DFT results

When Pb3HgTe4 [P1] (P1 order with 46% unlike pairs) is calculated with PET-OMat-S (machine-learned potential), the ΔHf is -0.3 eV/atom.

When intermetallic W2RuAl3 [R-3m] is calculated with LDA, the mean density of states in a window of roughly ±0.2 eV centred on EF is 0.517 states/eV per atom.

We ran r²SCAN on SrCaAg2AsP [P-3m1] (biaxially strained by +1.5% in the (0001) plane) and found that its atomic volume is 23 Å3/atom.

We ran LDA on AsFBr2 [Cm] (on the lattice of AsFCl2) (remark: doubtful) and found that its me* is 0.73 m_0.